crystal, case, functional, remark, QTAIM charge of that N atom [e]
one N atom replacing one O atom in amorphous Ga-Zn oxide (Ga:Zn atomic ratio 2:1), "charge 0, with N bonded to Ga at 1.89 Å, Ga at 1.90 Å, Zn at 1.98 Å", r2SCAN, a learned potential made the glass, -1.17